Simulation summary

- unsupported (111) nanosheet comprising 5 cationic layers of c-ZrO2 (Fm-3m), with 2 H2O taken up on each face per 45 Å² cell: one-shot HSE06 on r2SCAN+rVV10 orbitals and geometries (remark: the same calculation in r2SCAN+rVV10 missed its lab check; the film left that phase as it relaxed, and what it became depends on the search; the bare film was held to its symmetry) adsorption energy per H2O relative to the bare film (negative if favorable) -1.409 eV
- antipolar o-HfO2 (001) film (Pbca, freestanding, 6 cation layers thick), indexed on a 10.0 × 5.2 × 5.0 Å cell, with 2 × (O replaced by NH) on each face per 52 Å² cell: LDA on r2SCAN+rVV10 geometries (remark: not checked against measurements; the bare film is only metastable) energy of reaction of the bare film with NH3 to release H2O, per O replaced by NH (exothermic if negative) 0.528 eV